Calculated properties

Within rev-vdW-DF2, a substitutional rhodium impurity on a host site 0.7 Å below the stepped (211) face of iridium (remark: this method missed its lab check on pure metals) is found to have a substitution energy (Rh taken from solid Rh, Ir returned to solid Ir) of -0.10 eV and a segregation energy (from the like site 4.6 Å deep, negative if this site is favored) of -0.03 eV.